* Cs15Na5CoMo9O40 (P1, no. 1): r2SCAN+U calculated density 4.28 g/cc, decomposition energy (negative if stable) 30 meV atom⁻¹
* Y5Os4Ge10 (P4/mbm): r²SCAN magnetization M 0.00 μ_B/atom
* In14AlSb3As12 (I-4, no. 82): HSE calculated E_gap 0.45 eV
* Cu3BS3 (Pnma, no. 62): r2SCAN+rVV10 formation energy -0.29 eV/atom